First-principles data

When an ordered alloy with Si substituting for 1 of 8 Ga atoms in gallium arsenide (F-43m) (neutral Ga7SiAs8 cell of symmetry F-43m, in shear on (111) along [11-2], other stresses relaxed) is calculated with r2SCAN, the true stress in shear at 1.4% strain is 0.27 GPa, the true stress in shear at 3.5% strain is 0.59 GPa, the true stress in shear at 7% strain is 1.14 GPa, the true stress in shear at 10.5% strain is 1.79 GPa, the true stress in shear at 14% strain is 2.48 GPa and the true stress in shear at 17.5% strain is 3.20 GPa.

When boron arsenide (F-43m) (under a constant hydrostatic tension of 2 GPa, in shear on (111) along [11-2], other stresses relaxed, stress and strain counted from the hydrostatic state) is calculated with RPBE, the true stress in shear at 42% strain is 18.0 GPa and the true stress in shear at 45.5% strain is 17.9 GPa.

We ran r2SCAN on zirconium nitride (Fm-3m) (in shear on (110) along [001], other stresses relaxed) (remark: past the first instability in r2SCAN) and found that its true stress in shear at 35% strain is 48.1 GPa, its true stress in shear at 38.5% strain is 50.6 GPa, its true stress in shear at 42% strain is 51.7 GPa and its true stress in shear at 43.8% strain is 51.6 GPa.

We ran RPBE on indium phosphide (P6_3mc) (wurtzite structure, in shear on (0001) along [2-1-10], other stresses relaxed) and found that its true stress in shear at 35% strain is 4.83 GPa.

When platinum silicide (Pnma) (MnP-type structure, axes b < a < c, in shear on (010) along [100], other stresses relaxed) is calculated with PBEsol (remark: in r2SCAN the structure is unstable, or nearly so, even before it's strained), the true stress in shear at 33.2% strain is 6.97 GPa and the true stress in shear at 35% strain is 6.22 GPa.

We ran r2SCAN on palladium (Fm-3m) (in shear on (111) along [-1-12], other stresses relaxed) (remark: a lower, probably false magnetic state was set aside; past the first instability in r2SCAN) and found that its true stress in shear at 10.5% strain is 3.50 GPa, its true stress in shear at 14% strain is 4.69 GPa, its true stress in shear at 17.5% strain is 5.59 GPa, its true stress in shear at 21% strain is 6.10 GPa, its true stress in shear at 21.9% strain is 6.20 GPa and its true stress in shear at 22.8% strain is 6.28 GPa.

When cobalt aluminide (Pm-3m) (under a constant hydrostatic pressure of 4 GPa, in shear on (110) along [001], other stresses relaxed, stress and strain counted from the hydrostatic state) is calculated with r2SCAN (remark: run without spin, though a magnetic state lies lower at the highest stress), the true stress in shear at 21% strain is 26.0 GPa, the true stress in shear at 24.5% strain is 27.4 GPa, the true stress in shear at 28% strain is 27.9 GPa, the true stress in shear at 31.5% strain is 27.5 GPa and the true stress in shear at 35% strain is 26.6 GPa.

We ran r2SCAN on aluminum nitride (F-43m) (in shear on (111) along [1-10], other stresses relaxed) and found that its true stress in shear at 1.4% strain is 1.31 GPa, its true stress in shear at 3.5% strain is 3.21 GPa, its true stress in shear at 7% strain is 6.14 GPa, its true stress in shear at 10.5% strain is 8.60 GPa, its true stress in shear at 14% strain is 10.5 GPa and its true stress in shear at 17.5% strain is 12.0 GPa.

When an ordered alloy with Sc substituting for 1 of 4 Ga atoms in gallium nitride (P6_3mc) (wurtzite structure, neutral Ga3ScN4 cell of symmetry P3m1, Sc fills whole (0001) planes, in shear on (10-10) along [-12-10], other stresses relaxed) is calculated with PBEsol (remark: a metastable form, as the cell has a lower one with no load), the true stress in shear at 21% strain is 12.7 GPa, the true stress in shear at 22.5% strain is 12.8 GPa, the true stress in shear at 24.5% strain is 12.7 GPa and the true stress in shear at 28% strain is 11.8 GPa.

We ran RPBE on titanium dioxide (P4_2/mnm) (rutile-type structure, in shear on (110) along [001], other stresses relaxed) (remark: past the first instability in r2SCAN) and found that its true stress in shear at 3.5% strain is 3.86 GPa, its true stress in shear at 7% strain is 7.64 GPa, its true stress in shear at 10.5% strain is 11.2 GPa, its true stress in shear at 14% strain is 14.5 GPa, its true stress in shear at 17.5% strain is 17.2 GPa and its true stress in shear at 21% strain is 18.9 GPa.

When beryllium selenide (F-43m) (in shear on (111) along [1-10], other stresses relaxed) is calculated with r2SCAN, the true stress in shear at 21% strain is 8.11 GPa, the true stress in shear at 24.5% strain is 8.92 GPa, the true stress in shear at 28% strain is 9.58 GPa, the true stress in shear at 31.5% strain is 10.1 GPa, the true stress in shear at 35% strain is 10.5 GPa and the true stress in shear at 36.8% strain is 10.5 GPa.

When dimolybdenum carbide (Pbcn) (ζ-Fe2N-type structure, axes a < c < b, in shear on (100) along [001], other stresses relaxed) is calculated with RPBE, the true stress in shear at 17.5% strain is 20.2 GPa and the true stress in shear at 21% strain is 19.6 GPa.

When cadmium selenide (F-43m) (in shear on (111) along [1-10], other stresses relaxed) is calculated with RPBE, the true stress in shear at 38.5% strain is 2.51 GPa, the true stress in shear at 40.2% strain is 2.45 GPa and the true stress in shear at 42% strain is 2.34 GPa.

We ran PBEsol on ruthenium (Fm-3m) (in shear on (001) along [100], other stresses relaxed) (remark: past the first instability in r2SCAN) and found that its true stress in shear at 22.8% strain is 39.3 GPa, its true stress in shear at 23.6% strain is 38.5 GPa and its true stress in shear at 24.5% strain is 37.2 GPa.

When antimony(III) telluride (R-3m) (tetradymite structure, in shear on (0001) along [2-1-10], other stresses relaxed) is calculated with rev-vdW-DF2, the true stress in shear at 1.4% strain is 0.28 GPa, the true stress in shear at 3.5% strain is 0.59 GPa, the true stress in shear at 4.4% strain is 0.68 GPa, the true stress in shear at 5.2% strain is 0.72 GPa, the true stress in shear at 6.1% strain is 0.70 GPa and the true stress in shear at 7% strain is 0.67 GPa.

We ran PBEsol on aluminum antimonide (F-43m) (in shear on (111) along [1-10], other stresses relaxed) and found that its true stress in shear at 1.4% strain is 0.33 GPa, its true stress in shear at 3.5% strain is 0.82 GPa, its true stress in shear at 7% strain is 1.61 GPa, its true stress in shear at 10.5% strain is 2.33 GPa, its true stress in shear at 14% strain is 2.95 GPa and its true stress in shear at 17.5% strain is 3.43 GPa.

We ran RPBE on hafnium nitride (Fm-3m) (in shear on (111) along [11-2], other stresses relaxed) and found that its true stress in shear at 1.4% strain is 2.43 GPa, its true stress in shear at 3.5% strain is 6.00 GPa, its true stress in shear at 7% strain is 11.5 GPa, its true stress in shear at 10.5% strain is 16.8 GPa, its true stress in shear at 14% strain is 21.8 GPa and its true stress in shear at 17.5% strain is 25.9 GPa.